First-principles data

CsCuSe [No. 63], +2.4% uniaxial strain along [100], other dimensions held; r2SCAN; total (electronic + ionic) dielectric constant: 7.3
MgSc₂SeSTe₂ [No. 1], on the lattice of MgIn2SeSTe2; PBEsol; total (electronic + ionic) dielectric constant: 9.5
Ba₂ZnO₂Br₂ [No. 12]; r2SCAN; total (electronic + ionic) dielectric constant: 10.7
CdMgS2 [Pmn21], -2.4% uniaxial strain along [001]; PBEsol; total (electronic + ionic) dielectric constant: 8.0
Ga2Al2B3As7 [I-4m2]; PBEsol (remark: doubtful); total (electronic + ionic) dielectric constant: 13.4
germanium diselenide [No. 122]; r2SCAN; total (electronic + ionic) dielectric constant: 9.3
Sr₂CaTe₃ [No. 164]; SOGGA; total (electronic + ionic) dielectric constant: 11.8
Na6H4IBr [C2/m]; PBEsol; total (electronic + ionic) dielectric constant: 13.0
CuGaCl₄ [No. 82]; r2SCAN; total (electronic + ionic) dielectric constant: 4.8
CsRb3H4Se4 [P1]; r2SCAN; total (electronic + ionic) dielectric constant: 5.9
zinc orthostannate [No. 121]; PBEsol (remark: doubtful); total (electronic + ionic) dielectric constant: 8.7
Mg2C [Fm-3m], -1.5% biaxial strain in the (001) plane; BLYP; total (electronic + ionic) dielectric constant: 16.8